Computed values

Calculations on monoclinic K4NpO12Pu3 (C2/m) with r²SCAN+U yield a V/N of 15.6 Å3/atom.